Crystal  Space group  Case  Theory  Remark  Result  experimental value
Al6As5Sb  C222  at 2 GPa  HSE06  -  calculated smallest direct gap 1.820 eV  -
Ga2BaTe4  No. 66  -  BEEF-vdW  -  volume 37 Å³ per atom  -
RhZrHf2  No. 123  -  HSE06  -  elastic Debye temperature 275.8 K  -
ordered Ga0.75Al0.25N  No. 38  -1.5% axial strain in the [001] direction  PBEsol  -  energy relative to the unstrained cell 1.306 meV/atom; uniaxial stress, positive in tension -2.397 GPa  -
PdV5  No. 65  -  WC  -  density of states within about 0.2 eV of the Fermi level 0.922 states/eV per atom  -
WRe3S6Te2  P3m1  -  HSE12s  -  net moment 0.1 μB per atom  -
tin(IV) oxide  No. 12  -  PBEsol  -  lowest optical phonon at the zone centre (negative if imaginary) 113.7 cm⁻¹; mean electronic relative permittivity 4.066; long-wavelength refractive index (mean over directions) 2.017  SnO2 (rutile, P42/mnm): electronic permittivity = 3.92 (low temperature); SnO2 (tetragonal, P42/mnm): refractive index = 1.996 (at 589 nm)
AgRhWV  No. 47  -  MACE-MPA-0 (machine-learned potential)  doubtful: it relaxed to a cell whose proportions differ from the given one's by over 8%; without LO-TO splitting  top optical phonon 222 cm⁻¹  -
GaCuSTe  No. 164  -  r2SCAN+D3(BJ)  -  calculated band gap 0.0 eV  -
Bi3GaHf2  No. 115  -3% equibiaxial strain in (001)  PET-MAD-S 1.6 (machine-learned potential)  -  energy relative to the unstrained cell 21.46 meV/atom; mean in-plane stress, positive in tension -5.183 GPa  -
GaInAlBAs4  No. 6  -  MS1  -  calculated band gap 0.6 eV  -
Be4Cd2SOTe4  No. 5  -  M05-2X  -  calculated smallest direct gap 3.802 eV  -